We ran ωB97X-D3(BJ) on the reactant complex of the gas-phase protolysis MoOF4 + (CH3)2NNH2 → MoO(CH3N(CH3)NH)F3 + HF (singlet) and found that its Mo–F separation for the bond that undergoes scission in the reaction is 1.86 angstrom, its Mo–F Mayer BO (bond cleaved in the reaction) is 0.84, its H–N separation for the bond that undergoes scission in the reaction is 1.01 angstrom, its H–N Mayer BO (bond cleaved in the reaction) is 0.98, its Mo–N distance (bond formed in the reaction) is 2.49 angstrom and its Mo–N Mayer BO (bond made in the reaction) is 0.31.